With Stillinger-Weber (force field), we obtain for trigonal Cd2HgZn3Te6 (P3m1) a B0 of 48 GPa.
With DFT (LDA), we obtain for orthorhombic NbMoIrAg (Pmm2) (with the lattice vectors of WMoIrAg) an average distance from each atom to its closest neighbor of 2.735 Å and an average distance from the Nb site to its 12 nearest neighbors of 2.764 Å.
Calculations on rhombohedral Pb2SSe (R-3m) with DFT-PBEsol (remark: doubtful: it includes the strain energy of another functional's geometry) yield a formation energy of -0.54 eV atom⁻¹.
With rev-vdW-DF2, we obtain for hexagonal TiMoS4 (P-6m2) (remark: doubtful: it includes the strain energy of another functional's geometry) a formation energy of -1.16 eV atom⁻¹.